Q: What does MACE-MPA-0 (machine-learned potential) give for a mercury substitutional on indium (site 1 of 4) in In4GaAl2N7 [Cm, monoclinic] (1/8 substitution)?
A: The ΔE_sub is 3.0 eV.

Q: What does hybrid DFT (HSE06) give for YVGe [P4/nmm, tetragonal]?
A: The magnetic moment is 0.2 Bohr magnetons per atom.